Calculated properties

* gas-phase dissociative electron attachment e⁻ + InMe(OAc) → In(OAc) + CH3⁻: B2GP-PLYP-D3(BJ)//ωB97X-D3(BJ) (remark: not checked against measurements) thermochemical threshold energy at 0 K 0.67 eV
* the gas-phase dissociative electron attachment e⁻ + ZrHF3 → ZrF3 + H⁻: CCSD(T)//ωB97X-D3(BJ) (remark: not checked against measurements) thermochemical threshold energy at 0 K 2.43 eV
* gas-phase dissociative ionization e⁻ + Co(EtCp) → Co + EtCp⁺ + 2 e⁻: B2GP-PLYP-D3(BJ)//ωB97X-D3(BJ) (remark: not checked against measurements; a ground state's spin is unsure) thermochemical threshold energy at 0 K 10.68 eV
* InBr2(C2H4) + Br⁻ channel of DEA to gaseous InBr3(C2H4): r2SCAN-D4//ωB97X-D3(BJ) (remark: not checked against measurements) thermochemical threshold energy at 0 K -0.05 eV
* electron-induced dipolar dissociation of gaseous SFCl into F⁻ and SCl⁺: CCSD(T)//ωB97X-D3(BJ) (remark: not checked against measurements) thermochemical threshold energy at 0 K 9.73 eV
* gas-phase dissociative electron attachment e⁻ + 1-C4H8 → C2H5⁻ + C2H3, parent molecule: 1-butene: ωB97M-V//ωB97X-D3(BJ) (remark: not checked against measurements) thermochemical threshold energy at 0 K 4.49 eV
* GeI3 + H⁻ channel of DEA to gaseous GeHI3: B2GP-PLYP-D3(BJ)//ωB97X-D3(BJ) (remark: not checked against measurements) thermochemical threshold energy at 0 K 2.36 eV
* gas-phase dissociative ionization e⁻ + AgMe → Ag + CH3⁺ + 2 e⁻: r2SCAN-D4//ωB97X-D3(BJ) (remark: not checked against measurements) thermochemical threshold energy at 0 K 11.89 eV
* gas-phase dissociative electron attachment e⁻ + MeN=CH2 → CH2NCH2⁻ + H, parent molecule: N-methylmethanimine: r2SCAN-D4//ωB97X-D3(BJ) (remark: not checked against measurements) thermochemical threshold energy at 0 K 2.94 eV
* gas-phase dissociative ionization e⁻ + Hdmap → CH3CH(CH2)OH⁺ (rearranged) + NMe2 + 2 e⁻, parent molecule: 1-dimethylamino-2-propanol: r2SCAN-D4//ωB97X-D3(BJ) thermochemical threshold energy at 0 K 8.83 eV
* gas-phase dissociative electron attachment e⁻ + Nb(NtBu)(OH) → Nb(OH) + NtBu⁻: ωB97M-V//ωB97X-D3(BJ) (remark: not checked against measurements; a ground state's spin is unsure) thermochemical threshold energy at 0 K 4.94 eV
* the gas-phase dissociative ionization e⁻ + ScCl3(SMe2) → ScCl2(SMe2)⁺ + Cl + 2 e⁻: B2GP-PLYP-D3(BJ)//ωB97X-D3(BJ) (remark: not checked against measurements) thermochemical threshold energy at 0 K 11.37 eV
* the gas-phase dissociative electron attachment e⁻ + CrO2HEt → CrO2H + C2H5⁻: PBE0-D3(BJ)//ωB97X-D3(BJ) (remark: not checked against measurements; the double hybrid and the other functionals disagree) thermochemical threshold energy at 0 K 2.65 eV
* gas-phase ion-pair formation e⁻ + MoO2Cl(NEt2) → MoOCl(NEt2)⁺ + O⁻ + e⁻: PBE0-D3(BJ)//ωB97X-D3(BJ) (remark: not checked against measurements) thermochemical threshold energy at 0 K 12.20 eV
* production of NH2⁻ plus GeF2 by dissociative attachment of a free electron to vapor-phase GeF2(NH2): r2SCAN-D4//ωB97X-D3(BJ) (remark: not checked against measurements) thermochemical threshold energy at 0 K 0.91 eV
* the gas-phase dissociative electron attachment e⁻ + AlMe2(NEt2) → AlMe2⁻ + NEt2: ωB97M-V//ωB97X-D3(BJ) (remark: not checked against measurements) thermochemical threshold energy at 0 K 3.17 eV
* neutral loss of NH3 on electron ionization of gaseous HfCl3(NH3) (products: HfCl3⁺ + NH3 + 2 e⁻): B2GP-PLYP-D3(BJ)//ωB97X-D3(BJ) (remark: not checked against measurements) thermochemical threshold energy at 0 K 8.77 eV
* gas-phase dissociative ionization e⁻ + Sc(MeCp)3 → Sc(MeCp)2 + MeCp⁺ + 2 e⁻: PBE0-D3(BJ)//ωB97X-D3(BJ) (remark: not checked against measurements; a ground state's spin is unsure) thermochemical threshold energy at 0 K 10.79 eV
* gas-phase dissociative electron attachment e⁻ + SnMe2Br2 → SnMeBr2⁻ + CH3: CCSD(T)//ωB97X-D3(BJ) (remark: not checked against measurements) thermochemical threshold energy at 0 K -0.34 eV
* electron-induced ion-pair dissociation of gaseous Sb(CF3)2 into CF3⁺ and Sb(CF3)⁻: B2GP-PLYP-D3(BJ)//ωB97X-D3(BJ) (remark: not checked against measurements) thermochemical threshold energy at 0 K 9.38 eV
* gas-phase ion-pair formation e⁻ + SiCl2(OMe) → SiCl(OMe)⁺ + Cl⁻ + e⁻: PBE0-D3(BJ)//ωB97X-D3(BJ) (remark: not checked against measurements) thermochemical threshold energy at 0 K 8.31 eV
* Mn–Br bond cleavage on electron attachment to gas-phase MnBr giving Br⁻ and neutral Mn: B2GP-PLYP-D3(BJ)//ωB97X-D3(BJ) (remark: not checked against measurements) thermochemical threshold energy at 0 K -0.38 eV
* FeCl2⁺ formation from gas-phase FeCl3 (e⁻ + FeCl3 → FeCl2⁺ + Cl + 2e⁻): PBE0-D3(BJ)//ωB97X-D3(BJ) (remark: not checked against measurements) thermochemical threshold energy at 0 K 12.45 eV
* GeFCl2⁻ formation by electron attachment to gas-phase GeHFCl2 with loss of a neutral hydrogen atom: ωB97M-V//ωB97X-D3(BJ) (remark: not checked against measurements) thermochemical threshold energy at 0 K -0.50 eV